Calculated properties

Formula & Space group & Case & Functional & Result \\
\hline
Ag$_2$PbC$_2$O$_6$ & No. 147 & using the CaAg$_2$C$_2$O$_6$ cell parameters & LDA & calculated smallest valence-to-conduction band gap at the same k-point 2.666 eV \\
Ag$_2$CaBaAs$_2$ & No. 164 & +0.75% uniaxial strain parallel to [11$\bar{2}$0] & HSE06 & calculated smallest valence-to-conduction band gap at the same k-point 0.495 eV; strain energy 0.434 meV atom⁻¹; stress along the uniaxial loading direction (positive for tension) 0.760 GPa \\